1. AgInTe₂ [R3m, rhombohedral], (11-20) slab, film thickness 9.3 Å: PBE surface energy 0.17 J/m²
2. Ni5Ag2 [C2/m], (100) surface, 10.2 Å film: PBE calculated band gap 0.00 eV
3. MgO [Fm-3m], (110) surface, 10.4 Å film: PBE+D3(BJ) (remark: doubtful: it includes the strain energy of another functional's geometry) surface energy 2.85 J/m² [measured: MgO (Fm-3m): mean surface energy 1 J/m² (298 K)]
4. In₂TeSe [P6₃mc, hexagonal], free-standing 2D crystal, number of layers: 3: r2SCAN+D3(BJ) cleavage energy 0.25 J/m²
5. Nb₂CN [P-3m1, trigonal], (10-10) slab, film thickness 10.4 Å: LDA density of states within about 0.2 eV of the Fermi level 0.386 states/eV per atom
6. Cu₄Al₃ [R-3m, rhombohedral], (11-20) slab, film thickness 4.0 Å: PBE work function 4.13 eV
7. Li₂CdPb [Fm-3m, cubic], Hg_{Cd}, 1-in-8 replacement: PBEsol (remark: doubtful: it includes the strain energy of another functional's geometry) substitution energy -0.31 eV
8. FeCoPt₂ [Pmmm, orthorhombic], (1 1 0) slab, film thickness 6.5 Å: BLYP density of states within about 0.2 eV of the Fermi level 1.005 states/eV per atom, spin polarisation near the Fermi level -64.77 %, largest spin moment on one atom 3.118 μB
9. WMoTe₄ [Pmma, orthorhombic]: LDA (VWN) (remark: doubtful) hole mass (harmonic mean over directions) 0.596 m_e
10. chalcopyrite ZnGeP₂, (1 1 0) slab, film thickness 3.9 Å: PBE surface energy 0.57 J/m²
11. Y₆Sc₄InGaN₁₂ [C2/m, monoclinic]: r²SCAN density 5.587 g/cm³, mean distance to the nearest neighbour 2.270 Å, lattice constant a 11.62 Å, lattice constant b 6.676 Å, lattice constant c 9.957 Å, β of the conventional cell 124.9 °
12. VN [F-43m, cubic], (1 1 0) slab, film thickness 4.6 Å: PBE surface energy 1.47 J/m²
13. TaSn₃Se₈ [P2/m, monoclinic], Ta_{Sn}⁰ (site 1 of 2), 24-atom supercell, referenced to the pure elements: SevenNet-0 (machine-learned potential) (remark: doubtful: it includes the strain energy of another functional's geometry) defect formation energy -1.37 eV
14. hP12-WB₂ [P6₃/mmc, hexagonal], v_{B}⁰ (site 3 of 3), B-rich limit, 48-atom supercell: PET-OMAD-S (machine-learned potential) defect formation energy 0.06 eV
15. Ga₂AlInSb₄ [Pm, monoclinic]: LDA volume 29.3 Å³ per atom
16. Sc₃GaN₄ [R-3m, rhombohedral], Ge_{Ga}, 1-in-4 replacement: PBE lattice constant a 3.156 Å, lattice constant c 30.70 Å, mean distance from the doped site to its 6 nearest neighbours 2.124 Å, change in volume per atom -0.471 %
17. AlB2-type VB₂ [P6/mmm, hexagonal]: PBE lattice constant a 2.996 Å, lattice constant c 3.029 Å, density 5.116 g/cm³, mean distance to the nearest neighbour 1.920 Å, shortest distance between two atoms 1.730 Å [measured: a = 2.998 Å, density 5.1 g/cm³ (hexagonal, theoretical density)]
18. TaS [P-6m2, hexagonal]: BLYP density of states within about 0.2 eV of the Fermi level 0.604 states/eV per atom, mean Fermi velocity 6.296 10⁵ m/s
19. In2PSb [R3m]: SevenNet-0 (machine-learned potential) shear modulus (Hill average) 11.82 GPa, Young's modulus (Hill average) 32.14 GPa, elastic constant C11 54.38 GPa, elastic constant C12 29.15 GPa, elastic constant C13 29.00 GPa, elastic constant C33 62.62 GPa
20. NaBiS2 [R-3m], (11-20) surface, 4.0 Å film: LDA (remark: doubtful: it includes the strain energy of another functional's geometry) surface energy 0.40 J/m²
21. Li₃LaCSe [P3m1, trigonal], (11-20) slab, film thickness 6.1 Å: PBE electron affinity 2.19 eV
22. Si₄C₃Ge [Amm2, orthorhombic], Geᵢ⁰, 48-atom supercell, referenced to the pure elements: PBEsol defect formation energy 4.16 eV
23. CdMgZn₂S₄ [P3m1, trigonal], v_{Zn}⁰ (site 1 of 2), 32-atom supercell, referenced to the pure elements: LDA (remark: doubtful: it includes the strain energy of another functional's geometry) defect formation energy 4.22 eV
24. Ti₂HfSnS₈ [C222, orthorhombic]: PET-OMAD-S (machine-learned potential) highest zone-centre vibration of the computed cell 397.9 cm⁻¹
25. rock-salt InN [Fm-3m], (110) surface, 9.8 Å film: MACE-MPA-0 (machine-learned potential) surface energy 1.46 J/m²
26. Cu3Au-type CdPt₃, La_{Cd}, 1-in-8 replacement: PBE density of states within about 0.4 eV of the Fermi level 0.766 states/eV per atom
27. D019 YAl3 [P63/mmc], (0001) surface, 6.8 Å film: r²SCAN (remark: doubtful: it includes the strain energy of another functional's geometry) surface energy 1.27 J/m²
28. MgHg₃Zn₂O₆ [P3m1, trigonal], Mn_{Zn} (site 2 of 2), 1-in-6 replacement: HSE06 (remark: doubtful: the moment doesn't fit the electron count, so bands are partly filled on this k-mesh) calculated gap between filled and empty levels 0.000 eV, net spin moment of the cell 4 μB, largest spin moment on one atom 3.130 μB
29. C15 TaV₂ [Fd-3m, cubic], Va_{Ta}⁰, 24 atoms per supercell: r2SCAN+SOC (remark: doubtful) density of states within about 0.4 eV of the Fermi level 1.119 states/eV per atom
30. In₂Ga₂As₂BiSb [Pm, monoclinic]: PET-OMat-S (machine-learned potential) energy of mixing from InGaAsBi and InGaAsSb in the R3m structure 1.453 meV/atom
31. Cs₂TiBrICl₄ [I4mm, tetragonal]: B3LYP calculated smallest direct gap 2.598 eV
32. TiTaRe₂ [Fm-3m, cubic], (1 1 0) slab, film thickness 6.7 Å: r²SCAN work function 4.80 eV